crystal  space group  system  theory  result
AlWMo  Imm2, No. 44  at 16 gigapascals  GGA-PBE  longest center-to-vertex distance in the Mo coordination polyhedron 2.835 Å; relative change in volume ΔV/V0 -6.293 %
WMo3Se3Te5  Pm  -3% biaxial strain in the (001) plane  r²SCAN+D3(BJ)  longest center-to-vertex distance in the Mo coordination polyhedron 2.822 Å; out-of-plane strain normal to (001) 2.854 %
ZrWMo  Imma, No. 74  under biaxial strain of +0.5% in the (001) plane  GGA-PBEsol  longest center-to-vertex distance in the Mo coordination polyhedron 2.672 Å; out-of-plane strain normal to (001) -0.552 %
AlW2Mo3  Pm, No. 6  under biaxial strain of +1% in the (100) plane  r²SCAN  longest center-to-vertex distance in the Mo coordination polyhedron 3.272 Å; out-of-plane strain normal to (100) -0.768 %
ordered Ta0.5Nb0.5Mo2P3  Cm, No. 8  under biaxial strain of -1.5% in the (100) plane  r²SCAN  longest center-to-vertex distance in the Mo coordination polyhedron 2.470 Å; out-of-plane strain normal to (100) 1.362 %
NbW2MoSe8  Pmm2, No. 25  under biaxial strain of -0.75% in the (010) plane  PBE+D3(BJ)  longest center-to-vertex distance in the Mo coordination polyhedron 2.536 Å; out-of-plane strain normal to (010) 0.292 %
NbMo2CrN4  P2/m, No. 10  uniaxial strain ∥ [100]: +0.75%  GGA-PBEsol  longest center-to-vertex distance in the Mo coordination polyhedron 2.204 Å; mean lateral strain ε_lat -0.186 %
W2MoSi6  C222, No. 21  uniaxial strain ∥ [100]: +0.75%  GGA-PBEsol  longest center-to-vertex distance in the Mo coordination polyhedron 2.671 Å; mean lateral strain ε_lat -0.143 %
ordered W0.5Mo1.5N  Cm, No. 8  under biaxial strain of -4.5% in the (001) plane  r²SCAN  longest center-to-vertex distance in the Mo coordination polyhedron 2.195 Å; out-of-plane strain normal to (001) 6.201 %
ordered VW0.5Mo0.5S4  Pmm2, No. 25  -  PBE+D3(BJ)  longest center-to-vertex distance in the Mo coordination polyhedron 2.390 Å
ordered W0.2Mo0.8As0.6P0.4  Cm, No. 8  under biaxial strain of -1% in the (010) plane  GGA-PBE  longest center-to-vertex distance in the Mo coordination polyhedron 2.567 Å; out-of-plane strain normal to (010) 0.921 %
TiMo2CrB4  Amm2, No. 38  under biaxial strain of +1% in the (100) plane  GGA-PBE  longest center-to-vertex distance in the Mo coordination polyhedron 2.443 Å; out-of-plane strain normal to (100) -0.489 %